According to HSE06 at r2SCAN's lattice, the H-Ge pair (H_i–Ge_Si) in Si (charge -1, C3v symmetry, local vibrational mode: the 2nd highest of 2, a bend or wag of H across its bond to Si, 2-fold degenerate) has a harmonic wavenumber (64-site cell, one k-point) of 829 cm-1.